Sc3SbSeTe5 (Cm) by PBEsol -> average nearest-neighbor distance at the 6-coordinate Sc site 2.902 Å